Calculated properties

## bare (111)-oriented Ir, band of the symmetric C-H stretch of CH3 bonded to Ir (one mode per cell) at the reacting site before the step Me* → CH2* + H* (earlier: Me is adsorbed alone), A_cell = 1.0 nm²
DFT (PBEsol) results
remark: such values missed their lab check in r2SCAN+rVV10
harmonic vibrational frequency: 2936 cm-1

## an extra Ga atom in amorphous SiOₓ with x = 1.75, charge +1, mean over cells' lowest sites
r2SCAN meta-GGA results
remark: the glass is a bond-switching model
spin moment of the whole cell (N↑ − N↓): 0.0 Bohr magnetons

## reaction AlF* + H* → Al* + HF* on Al-terminated D023-ZrAl3(110)
harmonic transition-state theory on rev-vdW-DF2 results
remark: this method missed its lab check on barriers; a lower path, on which other bonds change too, may exist
log10 k_fwd (s⁻¹ per site, unit coverages) at 200 °C: -8.3
log10 k_fwd (s⁻¹ per site, unit coverages) at 300 °C: -4.5
log10 k_fwd (s⁻¹ per site, unit coverages) at 400 °C: -1.9
log10 kb (s⁻¹ per site, unit coverages) at 300 °C: 9.4

## (001)-oriented tetragonal PbZr0.5Ti0.5O3 film (P4mm) sandwiched between shorted oxygen-terminated RuO2(101) electrodes, 11 cation planes thick, ending in (Zr,Ti)O2, ordered alloy, rutile RuO2 strained to fit the film, abrupt single-domain model
TASK on r2SCAN+rVV10 geometries results
remark: the same calculation in r2SCAN+rVV10 missed its lab check; the electrode is strained by up to 5.5%; an electrode reconstructed; sensitive to spin; includes any change in the interface's bonding
ferroelectric modulation of the electron barrier height (polarisation away from minus towards the electrode): 1.38 eV